First-principles data

Within DFT-r2SCAN, IrV on amorphous Al2O3 (remark: a learned potential made the glass; this method failed a lab check: effective work function on HfO₂) is found to have an effective work function of 4.236 eV.
Within DFT-r2SCAN, a crystalline MoNbC$_2$/a-HfO$_2$ stack, interfacial oxygen 2 nm⁻² (remark: a learned potential made the glass; this method failed its lab check) is found to have an effective work function of 5.145 eV.
a NiZr/a-SiO$_2$ stack was studied in DFT-r2SCAN (remark: a learned potential made the glass), where its effective work function equals 3.743 eV and its work function of the parted electrode equals 3.367 eV.
a crystalline TaC/a-Al$_2$O$_3$ stack, interfacial oxygen 4.5 nm⁻² was studied in DFT-r2SCAN (remark: a learned potential made the glass; this method failed its lab check), where its effective work function equals 6.120 eV.